Within HSE06, CaVO(AsO4) (space group P21) (remark: without scattering by spins) is found to have an aa component of the lattice thermal conductivity tensor at room temperature (phonon Boltzmann equation, DFT-HSE06) of 1.79 W/m-K, a κph,b (300 K, HSE06 BTE) of 1.25 W/m-K, a lattice thermal cond. κ_latt ∥ c (T = 300 K, HSE06, Boltzmann eq.) of 1.77 W/m-K, a direction-averaged LTC in the isotopically pure limit at room temperature (phonon BTE at the HSE06 level) of 1.62 W/m-K and a κL along the highest-κL direction (BTE, HSE06, 300 K) of 1.79 W/m-K. La2TiO5 (space group Pnma) was studied in HSE06, where its aa component of the lattice thermal conductivity tensor at room temperature (phonon Boltzmann equation, DFT-HSE06) equals 2.43 W/m-K, its κph,b (300 K, HSE06 BTE) equals 5.15 W/m-K, its lattice thermal cond. κ_latt ∥ c (T = 300 K, HSE06, Boltzmann eq.) equals 1.95 W/m-K, its mean free path above which phonons carry half of the heat at room temperature (Boltzmann transport, HSE06) equals 20.6 nm, its direction-averaged LTC in the isotopically pure limit at room temperature (phonon BTE at the HSE06 level) equals 3.19 W/m-K and its fractional four-phonon scattering rate Γ4/Γ_tot of heat-carrying phonons at room temperature from the HSE06 Boltzmann transport equation (BTE) equals 8.7 %. CsCuPTeSe2 (space group P21/c) was studied in HSE06, where its aa component of the lattice thermal conductivity tensor at room temperature (phonon Boltzmann equation, DFT-HSE06) equals 0.33 W/m-K, its κph,b (300 K, HSE06 BTE) equals 0.25 W/m-K, its lattice thermal cond. κ_latt ∥ c (T = 300 K, HSE06, Boltzmann eq.) equals 0.52 W/m-K, its mean free path above which phonons carry half of the heat at room temperature (Boltzmann transport, HSE06) equals 6.8 nm, its direction-averaged LTC in the isotopically pure limit at room temperature (phonon BTE at the HSE06 level) equals 0.32 W/m-K and its fractional four-phonon scattering rate Γ4/Γ_tot of heat-carrying phonons at room temperature from the HSE06 Boltzmann transport equation (BTE) equals 25.0 %. Within HSE06, 4H-aluminum nitride is found to have an aa component of the lattice thermal conductivity tensor at room temperature (phonon Boltzmann equation, DFT-HSE06) of 258.24 W/m-K, a κph,b (300 K, HSE06 BTE) of 258.24 W/m-K, a lattice thermal cond. κ_latt ∥ c (T = 300 K, HSE06, Boltzmann eq.) of 200.88 W/m-K, a mean free path above which phonons carry half of the heat at room temperature (Boltzmann transport, HSE06) of 181.7 nm, a direction-averaged LTC in the isotopically pure limit at room temperature (phonon BTE at the HSE06 level) of 239.48 W/m-K and a fractional four-phonon scattering rate Γ4/Γ_tot of heat-carrying phonons at room temperature from the HSE06 Boltzmann transport equation (BTE) of 1.8 %. As measured, AlN (wurtzite, P63mc) has a thermal conductivity of 260 W/(m K). Within HSE06, CuAl2Si2As5 (space group C2) is found to have an aa component of the lattice thermal conductivity tensor at room temperature (phonon Boltzmann equation, DFT-HSE06) of 23.34 W/m-K, a κph,b (300 K, HSE06 BTE) of 23.47 W/m-K, a lattice thermal cond. κ_latt ∥ c (T = 300 K, HSE06, Boltzmann eq.) of 23.75 W/m-K, a mean free path above which phonons carry half of the heat at room temperature (Boltzmann transport, HSE06) of 376.1 nm, a direction-averaged LTC in the isotopically pure limit at room temperature (phonon BTE at the HSE06 level) of 23.78 W/m-K and a fractional four-phonon scattering rate Γ4/Γ_tot of heat-carrying phonons at room temperature from the HSE06 Boltzmann transport equation (BTE) of 10.4 %. Within HSE06, BaLa4Si3O13 (space group P-6) is found to have an aa component of the lattice thermal conductivity tensor at room temperature (phonon Boltzmann equation, DFT-HSE06) of 1.84 W/m-K, a κph,b (300 K, HSE06 BTE) of 1.84 W/m-K, a lattice thermal cond. κ_latt ∥ c (T = 300 K, HSE06, Boltzmann eq.) of 1.56 W/m-K, a mean free path above which phonons carry half of the heat at room temperature (Boltzmann transport, HSE06) of 35.9 nm, a direction-averaged LTC in the isotopically pure limit at room temperature (phonon BTE at the HSE06 level) of 1.75 W/m-K and a fractional four-phonon scattering rate Γ4/Γ_tot of heat-carrying phonons at room temperature from the HSE06 Boltzmann transport equation (BTE) of 14.5 %. Ca3Ta2Nb4O12 (space group Pmc21) was studied in HSE06 (remark: without scattering by electrons; metallic, and in good metals electrons carry most of the heat; the lattice part leaves out scattering by electrons, so may be too high), where its aa component of the lattice thermal conductivity tensor at room temperature (phonon Boltzmann equation, DFT-HSE06) equals 1.16 W/m-K, its κph,b (300 K, HSE06 BTE) equals 2.39 W/m-K, its lattice thermal cond. κ_latt ∥ c (T = 300 K, HSE06, Boltzmann eq.) equals 2.55 W/m-K, its direction-averaged LTC in the isotopically pure limit at room temperature (phonon BTE at the HSE06 level) equals 2.08 W/m-K and its κL along the highest-κL direction (BTE, HSE06, 300 K) equals 2.55 W/m-K. Within HSE06, Mg3BeS4 (space group R3m) is found to have an aa component of the lattice thermal conductivity tensor at room temperature (phonon Boltzmann equation, DFT-HSE06) of 2.38 W/m-K, a κph,b (300 K, HSE06 BTE) of 2.38 W/m-K, a lattice thermal cond. κ_latt ∥ c (T = 300 K, HSE06, Boltzmann eq.) of 2.49 W/m-K, a mean free path above which phonons carry half of the heat at room temperature (Boltzmann transport, HSE06) of 7.6 nm, a direction-averaged LTC in the isotopically pure limit at room temperature (phonon BTE at the HSE06 level) of 2.43 W/m-K and a fractional four-phonon scattering rate Γ4/Γ_tot of heat-carrying phonons at room temperature from the HSE06 Boltzmann transport equation (BTE) of 18.9 %. MgSn2O3 (space group Pnma) was studied in HSE06, where its aa component of the lattice thermal conductivity tensor at room temperature (phonon Boltzmann equation, DFT-HSE06) equals 1.63 W/m-K, its κph,b (300 K, HSE06 BTE) equals 3.55 W/m-K, its lattice thermal cond. κ_latt ∥ c (T = 300 K, HSE06, Boltzmann eq.) equals 1.86 W/m-K, its mean free path above which phonons carry half of the heat at room temperature (Boltzmann transport, HSE06) equals 8.9 nm, its direction-averaged LTC in the isotopically pure limit at room temperature (phonon BTE at the HSE06 level) equals 2.37 W/m-K and its fractional four-phonon scattering rate Γ4/Γ_tot of heat-carrying phonons at room temperature from the HSE06 Boltzmann transport equation (BTE) equals 23.4 %. Within HSE06, MgHfF6 (space group Fm-3m) is found to have an aa component of the lattice thermal conductivity tensor at room temperature (phonon Boltzmann equation, DFT-HSE06) of 3.75 W/m-K, a κph,b (300 K, HSE06 BTE) of 3.75 W/m-K, a lattice thermal cond. κ_latt ∥ c (T = 300 K, HSE06, Boltzmann eq.) of 3.75 W/m-K, a mean free path above which phonons carry half of the heat at room temperature (Boltzmann transport, HSE06) of 5.5 nm, a direction-averaged LTC in the isotopically pure limit at room temperature (phonon BTE at the HSE06 level) of 3.77 W/m-K and a fractional four-phonon scattering rate Γ4/Γ_tot of heat-carrying phonons at room temperature from the HSE06 Boltzmann transport equation (BTE) of 26.9 %. Co3(C2O4)(SeO3)2 (space group C2/m) was studied in HSE06 (remark: without scattering by spins), where its aa component of the lattice thermal conductivity tensor at room temperature (phonon Boltzmann equation, DFT-HSE06) equals 3.76 W/m-K, its κph,b (300 K, HSE06 BTE) equals 2.99 W/m-K, its lattice thermal cond. κ_latt ∥ c (T = 300 K, HSE06, Boltzmann eq.) equals 1.81 W/m-K, its direction-averaged LTC in the isotopically pure limit at room temperature (phonon BTE at the HSE06 level) equals 3.00 W/m-K and its κL along the highest-κL direction (BTE, HSE06, 300 K) equals 4.19 W/m-K. HfSnO4 (space group C2/c) was studied in HSE06, where its aa component of the lattice thermal conductivity tensor at room temperature (phonon Boltzmann equation, DFT-HSE06) equals 6.57 W/m-K, its κph,b (300 K, HSE06 BTE) equals 3.95 W/m-K, its lattice thermal cond. κ_latt ∥ c (T = 300 K, HSE06, Boltzmann eq.) equals 6.50 W/m-K, its mean free path above which phonons carry half of the heat at room temperature (Boltzmann transport, HSE06) equals 25.4 nm, its direction-averaged LTC in the isotopically pure limit at room temperature (phonon BTE at the HSE06 level) equals 5.71 W/m-K and its fractional four-phonon scattering rate Γ4/Γ_tot of heat-carrying phonons at room temperature from the HSE06 Boltzmann transport equation (BTE) equals 6.3 %. Within HSE06, KYHf3CN4 (space group P63mc) is found to have an aa component of the lattice thermal conductivity tensor at room temperature (phonon Boltzmann equation, DFT-HSE06) of 21.37 W/m-K, a κph,b (300 K, HSE06 BTE) of 21.37 W/m-K, a lattice thermal cond. κ_latt ∥ c (T = 300 K, HSE06, Boltzmann eq.) of 3.38 W/m-K, a mean free path above which phonons carry half of the heat at room temperature (Boltzmann transport, HSE06) of 29.1 nm, a direction-averaged LTC in the isotopically pure limit at room temperature (phonon BTE at the HSE06 level) of 15.81 W/m-K and a fractional four-phonon scattering rate Γ4/Γ_tot of heat-carrying phonons at room temperature from the HSE06 Boltzmann transport equation (BTE) of 7.7 %. CdGa4As4S (space group R3m) was studied in HSE06, where its aa component of the lattice thermal conductivity tensor at room temperature (phonon Boltzmann equation, DFT-HSE06) equals 20.33 W/m-K, its κph,b (300 K, HSE06 BTE) equals 20.33 W/m-K, its lattice thermal cond. κ_latt ∥ c (T = 300 K, HSE06, Boltzmann eq.) equals 10.29 W/m-K, its mean free path above which phonons carry half of the heat at room temperature (Boltzmann transport, HSE06) equals 107.5 nm, its direction-averaged LTC in the isotopically pure limit at room temperature (phonon BTE at the HSE06 level) equals 17.38 W/m-K and its fractional four-phonon scattering rate Γ4/Γ_tot of heat-carrying phonons at room temperature from the HSE06 Boltzmann transport equation (BTE) equals 12.1 %. Within HSE06, La2O2(O2) (space group C2/m) is found to have an aa component of the lattice thermal conductivity tensor at room temperature (phonon Boltzmann equation, DFT-HSE06) of 8.74 W/m-K, a κph,b (300 K, HSE06 BTE) of 8.56 W/m-K, a lattice thermal cond. κ_latt ∥ c (T = 300 K, HSE06, Boltzmann eq.) of 6.12 W/m-K, a mean free path above which phonons carry half of the heat at room temperature (Boltzmann transport, HSE06) of 28.4 nm, a direction-averaged LTC in the isotopically pure limit at room temperature (phonon BTE at the HSE06 level) of 7.90 W/m-K and a fractional four-phonon scattering rate Γ4/Γ_tot of heat-carrying phonons at room temperature from the HSE06 Boltzmann transport equation (BTE) of 4.9 %. Ba2NbVO6 (space group I4/mmm) was studied in HSE06 (remark: without scattering by spins), where its aa component of the lattice thermal conductivity tensor at room temperature (phonon Boltzmann equation, DFT-HSE06) equals 7.01 W/m-K, its κph,b (300 K, HSE06 BTE) equals 7.01 W/m-K, its lattice thermal cond. κ_latt ∥ c (T = 300 K, HSE06, Boltzmann eq.) equals 5.93 W/m-K, its direction-averaged LTC in the isotopically pure limit at room temperature (phonon BTE at the HSE06 level) equals 6.67 W/m-K and its κL along the highest-κL direction (BTE, HSE06, 300 K) equals 7.01 W/m-K.